Simulation summary

[DFT-r2SCAN] BN in F-43m, (111) surface, 18.8 Å slab, with a stepped cut in a cell of 5.11 × 5.11 Å at 60°, on one of the slab's two faces, for the outermost N atom (remark: may depend on the slab's thickness; the slab has begun to turn into another phase): Bader effective charge Q = -2.27 e, shortest N-B interatomic distance = 1.453 Å
[DFT-r2SCAN] BAs (boron arsenide) in F4̄3m, No. 216, (111) facet, 19.3 Å slab, cut between atomic planes 2.07 Å apart, with B outermost on one side and As on the other, reconstructed in a cell of 3.38 × 5.86 Å, on the side cut with As outermost, for the outermost As atom (remark: may depend on the slab's thickness): Bader effective charge Q = -0.18 e, shortest As-B interatomic distance = 2.044 Å